alpha-quartz SiO2 [P3221], interstitial O, charge -1, spin 1/2, about C1 symmetry, nucleus: O with 2 Si at 1.70 to 1.82 Å, part of the defect and with the most spin
functional: DFT-HSE06
remark: the sign means little, as η is near 1
quadrupole coupling eQVzz/h of ¹⁷O: -7.66 MHz
field-gradient asymmetry η: 0.90

monoclinic hafnium(IV) oxide [#14], Mo_Hf, charge +1, spin 1/2, about C1 symmetry, nucleus: O with 1 Mo at 2.09 Å and 3 Hf at 2.19 to 2.30 Å, 2.09 Å from the atom with the most spin
functional: r²SCAN on HSE06 geometries
quadrupole coupling eQVzz/h of ¹⁷O: -2.82 MHz
net spin on the atom (in its Voronoi cell): 0.033 electrons

theta-aluminum(III) oxide [#12], V_Al, charge +2, spin 3/2, on the Al site with 4 O at a mean 1.77 Å, about C1 symmetry, nucleus: O with 3 Al at 1.76 to 1.84 Å, 7.68 Å from the atom with the most spin
functional: r²SCAN on HSE06 geometries
remark: a lower, rearranged state exists; the state is in doubt; the ground state is unsure
quadrupole coupling eQVzz/h of ¹⁷O: 3.71 MHz
net spin on the atom (in its Voronoi cell): 0.038 electrons

HfSiO4 [I41/amd], Ge on Hf's site, charge -1, spin 1/2, about C2v symmetry, nucleus: O with 1 Si at 1.62 Å, 1 Ge at 2.17 Å and 1 Hf at 2.18 Å, 2.17 Å from the atom with the most spin, mean of 2 alike
functional: r²SCAN on HSE06 geometries
remark: this charge is never the stable one
quadrupole coupling eQVzz/h of ¹⁷O: 3.37 MHz
net spin on the atom (in its Voronoi cell): 0.083 electrons